Ag₃Cu₅O₄ (Cm, No. 8) by DFT-PBEsol => length of lattice vector a 6.282 Å, unit-cell parameter b 5.975 Å, c-axis length 9.172 Å
BiSbSe₃ (R3m, No. 160), Cd-for-Bi substitution, doped with 25% cadmium and biaxially strained by -0.5% in the (0001) plane by PBE+D3(BJ) => length of lattice vector a 4.065 Å, c-axis length 27.90 Å, mean distance between the dopant and its 6 nearest neighbours 2.874 Å, relative change in volume per atom -1.716 %
rock-salt InN (Fm-3m), Zr substituting for In, 1 in 16 by DFT-PBE => length of lattice vector a 4.723 Å, mean distance between the dopant and its 6 nearest neighbours 2.289 Å, relative change in volume per atom 0.906 %
AlLi (I4₁/amd, No. 141), Mg-for-Li substitution, -0.75% biaxial strain in the (001) plane, 1/16 doping by DFT-PBEsol => length of lattice vector a 4.436 Å, c-axis length 6.454 Å, mean distance between the dopant and its 8 nearest neighbours 2.793 Å, relative change in volume per atom 1.222 %
BiI₃, atomically thin sheet by DFT-PBEsol => length of lattice vector a 7.576 Å, mean nearest-neighbour distance 3.072 Å, distance between the outermost atomic planes 3.604 Å, Bi–neighbour distance averaged over the 6 closest atoms 3.072 Å
Mo2SSeTe2 (P3m1), Fe substituting for Mo (next to 3 S and 3 Te), 1 in 8 by rev-vdW-DF2 => length of lattice vector a 3.387 Å, c-axis length 13.20 Å, mean distance between the dopant and its 6 nearest neighbours 2.513 Å, relative change in volume per atom -0.356 %
NiO (R-3m), Fe substituting for Ni, 1 in 14 by DFT-PBE => length of lattice vector a 2.973 Å, c-axis length 7.264 Å, mean distance between the dopant and its 6 nearest neighbours 2.101 Å, relative change in volume per atom 0.762 %
TiNbSi4 (F222) by DFT-PBEsol => length of lattice vector a 4.786 Å, unit-cell parameter b 8.250 Å, c-axis length 8.568 Å
As₃Hg₂I (C2/c, No. 15) by DFT-PBE => length of lattice vector a 8.519 Å, unit-cell parameter b 9.660 Å, c-axis length 8.383 Å, theoretical density 7.307 g/cm^3, mean nearest-neighbour distance 2.658 Å, angle β between the conventional lattice vectors a and c 97.24 degrees
NbNiSi (F-43m), Co substituting for Ni, 25% Co by DFT (LDA) => length of lattice vector a 5.569 Å, mean distance between the dopant and its 8 nearest neighbours 2.399 Å, relative change in volume per atom -0.513 %
AlCuIn, (110)-oriented film, ~9 Å thick by DFT-PBE => length of lattice vector a 4.310 Å, unit-cell parameter b 6.096 Å, mean nearest-neighbour distance 2.621 Å, distance between the outermost atomic planes 7.081 Å
ordered ScIn₀.₅Ga₀.₅O₃ (R3, No. 146), Si-for-Ga substitution, on 1 of 4 sublattice sites by DFT-r2SCAN => length of lattice vector a 5.298 Å, c-axis length 14.20 Å, mean distance between the dopant and its 6 nearest neighbours 1.841 Å, relative change in volume per atom -0.163 %
YTiSi (P4/nmm), Al substituting for Si, 25% Al by DFT-PBEsol => length of lattice vector a 4.016 Å, c-axis length 7.577 Å, mean distance between the dopant and its 9 nearest neighbours 2.883 Å, relative change in volume per atom 2.188 %
ordered Ge₀.₇Si₀.₃ (Cm, No. 8) by DFT-PBE => length of lattice vector a 6.950 Å, unit-cell parameter b 4.013 Å, c-axis length 16.52 Å
rutile O₂Ru by DFT-PBEsol => length of lattice vector a 4.466 Å, c-axis length 3.094 Å; vs experiment: a = 4.49, c = 3.106 Å
PbSi₅ (C2/m, No. 12) by DFT-PBEsol => length of lattice vector a 17.54 Å, unit-cell parameter b 3.991 Å, c-axis length 8.003 Å, theoretical density 4.232 g/cm^3, mean nearest-neighbour distance 2.393 Å, angle β between the conventional lattice vectors a and c 103.2 degrees
NiPtZr₂ (Amm2, No. 38) by DFT-PBEsol => length of lattice vector a 4.136 Å, unit-cell parameter b 3.370 Å, c-axis length 10.08 Å, theoretical density 10.31 g/cm^3, mean nearest-neighbour distance 2.696 Å, minimum interatomic distance 2.680 Å
AlO₆ScY₂ (P6̄m2, No. 187) by DFT-r2SCAN => length of lattice vector a 3.525 Å, c-axis length 11.77 Å, theoretical density 4.536 g/cm^3, mean nearest-neighbour distance 2.012 Å, minimum interatomic distance 1.782 Å
InAl5As6 (P3m1) by DFT-PBEsol => length of lattice vector a 4.064 Å, c-axis length 19.92 Å
AgAl (P-6m2), under +0.8% of biaxial strain in the (0001) plane by DFT-PBEsol => length of lattice vector a 2.955 Å, c-axis length 4.326 Å
ordered Ge₀.₈Si₀.₂ (Imm2, No. 44) by DFT-r2SCAN => length of lattice vector a 3.980 Å, unit-cell parameter b 19.87 Å, c-axis length 5.615 Å
AgAlS2 (P3m1), Sc substituting for Al, 1 in 9 by DFT-PBEsol => length of lattice vector a 3.527 Å, c-axis length 6.722 Å, mean distance between the dopant and its 6 nearest neighbours 2.552 Å, relative change in volume per atom 1.315 %
rock-salt PbSe, Cl-for-Se substitution, on 1 of 16 sublattice sites by DFT-PBE => length of lattice vector a 6.225 Å, mean distance between the dopant and its 6 nearest neighbours 3.207 Å, relative change in volume per atom 0.347 %
Ge₁₁Si (P1, No. 1) by DFT-PBEsol => length of lattice vector a 8.014 Å, unit-cell parameter b 8.015 Å, c-axis length 10.58 Å
ordered MoS₀.₂₅Se₁.₇₅ (Cm, No. 8) by PBE+D3(BJ) => length of lattice vector a 25.95 Å, unit-cell parameter b 3.261 Å, c-axis length 5.647 Å
Li4Co3OF8 (Cm), Fe substituting for Co (site 2 of 3), 1 in 9 by DFT-r2SCAN => length of lattice vector a 9.594 Å, unit-cell parameter b 2.820 Å, c-axis length 11.32 Å, mean distance between the dopant and its 6 nearest neighbours 2.064 Å, relative change in volume per atom 0.176 %
Pt₂Se₆Sn (P3̄m1, No. 164), S-for-Se substitution (site 2 of 3), on 1 of 24 sublattice sites by PBE+D3(BJ) => length of lattice vector a 3.789 Å, c-axis length 15.60 Å, mean distance between the dopant and its 3 nearest neighbours 2.612 Å, relative change in volume per atom -0.394 %
As₃Ga₂In (I4̄m2, No. 119) by DFT-PBEsol => length of lattice vector a 4.095 Å, c-axis length 17.49 Å, theoretical density 5.423 g/cm^3, mean nearest-neighbour distance 2.490 Å, Ga–neighbour distance averaged over the 4 closest atoms 2.470 Å
CoMnNi₆ (P4/mmm, No. 123) by DFT-PBEsol => length of lattice vector a 3.487 Å, c-axis length 7.002 Å
Ge₃N₄ (P31c, No. 159), C-for-N substitution (site 2 of 4), on 1 of 16 sublattice sites by DFT-PBE => length of lattice vector a 8.402 Å, c-axis length 5.979 Å, mean distance between the dopant and its 3 nearest neighbours 1.924 Å, relative change in volume per atom 0.978 %
Ag₅CdSn₂ (Pmm2, No. 25) by DFT-PBEsol => length of lattice vector a 4.734 Å, unit-cell parameter b 6.057 Å, c-axis length 5.238 Å
V6SiAs (Pm-3), Ge substituting for As, 1 in 4 by DFT-r2SCAN => length of lattice vector a 4.701 Å, mean distance between the dopant and its 12 nearest neighbours 2.643 Å, relative change in volume per atom 0.198 %